Calculations on orthorhombic La₃BO₃N₂ [Pnma] (T = 300 K) with DFT (r2SCAN) yield a lattice thermal conductivity (a) of 2.5 W/(m K), a lattice thermal conductivity (b) of 3.8 W/(m K) and a lattice thermal conductivity (c) of 2.4 W/(m K).